At the r2SCAN level, an In atom (bonded to 5 O; 3.85 Å from the defect) (the lower in coupling of 2 such) at an O vacancy holding one H (charge +1; as H on metal; the missing O was bonded to 2 In and 1 Ga; nearest metals In at 2.0 Å, Ga at 2.0 Å, In at 2.1 Å, Ga at 3.2 Å and Zn at 3.6 Å) in amorphous indium gallium zinc oxide with an atomic ratio of In:Ga:Zn = 2:1:2 (remark: such values missed their lab check, which had only other elements; a learned potential made the glass; includes a lasting rearrangement of the glass) shows a quadrupole coupling C_Q of ¹¹⁵In of -303 MHz and a field-gradient asymmetry η of 0.43.
At the r2SCAN level, an In atom (bonded to 5 O; 3.75 Å from the defect) at an O vacancy with one H 4.6 Å away (charge +1; as H on metal; the missing O was bonded to 1 In and 3 Zn; the metals nearest to the vacant site are Zn at 1.9 Å, Zn at 2.3 Å, In at 2.6 Å, Zn at 2.9 Å and Ga at 3.2 Å) in a-InGaZnO4 obtained at a quenching rate of 270 K ps⁻¹ (remark: such values missed their lab check, which had only other elements; a learned potential made the glass; includes a lasting rearrangement of the glass) shows a quadrupole coupling C_Q of ¹¹⁵In of -193 MHz and a field-gradient asymmetry η of 0.66.
At the r2SCAN level, an In atom (bonded to 7 O; 2.40 Å from the defect) at interstitial H (charge +1; as a hydroxyl; nearest metals In at 2.4 Å, In at 2.4 Å, In at 2.5 Å, In at 2.7 Å and In at 3.5 Å) in amorphous In2O3 (remark: such values missed their lab check, which had only other elements; a learned potential made the glass; the structure isn't a minimum in HSE06) shows a quadrupole coupling C_Q of ¹¹⁵In of -129 MHz and a field-gradient asymmetry η of 0.86.
According to r2SCAN, an In atom (bonded to 5 O and 1 H; to 5 O without the defect; 2.12 Å from the defect) at an O vacancy holding one H (charge +1; as H on metal; the missing O was bonded to 3 In and 1 Zn; nearest metals In at 2.3 Å, In at 2.4 Å, In at 2.4 Å, Zn at 2.7 Å and In at 2.9 Å) in amorphous oxide of In and Zn in the atomic ratio 2:1 (remark: such values missed their lab check, which had only other elements; a learned potential made the glass; the structure isn't a minimum in HSE06; includes a lasting rearrangement of the glass) has a quadrupole coupling C_Q of ¹¹⁵In of -176 MHz and a field-gradient asymmetry η of 0.09.
According to r2SCAN, an In atom (neighbours O at 2.07, 2.11, 2.12, 2.22 and 2.52 Å; nearest metal Zn at 3.02 Å; 3.57 Å from the defect) at an O vacancy (charge +2; the missing O was bonded to 3 In and 1 Zn; nearest metals In at 2.1 Å, In at 2.4 Å, In at 2.7 Å, Zn at 2.8 Å and Zn at 3.4 Å) in amorphous indium gallium zinc oxide with an atomic ratio of In:Ga:Zn = 2:1:3 (remark: such values missed their lab check, which had only other elements; a learned potential made the glass; includes a lasting rearrangement of the glass) has a quadrupole coupling C_Q of ¹¹⁵In of -227 MHz and a field-gradient asymmetry η of 0.63.
At the LAK on r²SCAN geometries level, an In atom (bonded to 6 O; 3.44 Å from the defect) at an O vacancy with one H 6.8 Å away (charge +1; as H on metal; the missing O was bonded to 2 In, 1 Ga and 1 Zn; the metals nearest to the vacant site are Zn at 1.9 Å, In at 1.9 Å, Ga at 2.3 Å, In at 2.5 Å and In at 3.4 Å) in amorphous indium gallium zinc oxide with an atomic ratio of In:Ga:Zn = 3:2:1 (remark: such values missed their lab check, which had only other elements; a learned potential made the glass; includes a lasting rearrangement of the glass) shows a quadrupole coupling C_Q of ¹¹⁵In of 187 MHz.
At the r2SCAN level, an In atom (bonded to 5 O; 3.60 Å from the defect) at an O vacancy (charge +2; the missing O was bonded to 4 In; nearest metals In at 1.8 Å, In at 2.4 Å, In at 2.9 Å, In at 3.0 Å and Zn at 3.2 Å) in amorphous oxide of In and Zn in the atomic ratio 5:1 (remark: such values missed their lab check, which had only other elements; a learned potential made the glass) shows a quadrupole coupling C_Q of ¹¹⁵In of -114 MHz and a field-gradient asymmetry η of 0.63.
According to LAK on r²SCAN geometries, an In atom (bonded to 6 O; 2.65 Å from the defect) at interstitial H (charge -1; as a hydroxyl; nearest metals Zn at 2.3 Å, Zn at 2.5 Å, In at 2.6 Å, In at 2.6 Å and In at 2.8 Å) in amorphous oxide of In and Zn in the atomic ratio 1:2 (remark: such values missed their lab check, which had only other elements; a learned potential made the glass; it may ionize in a larger cell; metals trap two of the electrons, and in HSE06 such forms are almost never as stable as charge +1; includes a lasting rearrangement of the glass) has a quadrupole coupling C_Q of ¹¹⁵In of -108 MHz.